An In atom (bonded to 6 O at 2.05 to 2.34 Å) in amorphous InGaZnO4 of low density (5.24 g/cm³) (defect-free, quenched sample 5) was studied in r²SCAN (remark: such values missed their lab check, which had only other elements; a learned potential made the glass), where its ¹¹⁵In NMR quadrupolar coupling parameter C_Q equals -289 MHz and its η (EFG) equals 0.78.